{"compound": "Bi3As5Se12", "space_group": "Pm", "method": "PBEsol", "m_e* [m_0]": 0.24}
{"compound": "LaTeO4F", "space_group": "C2/m", "method": "HISS", "m_e* [m_0]": 0.84}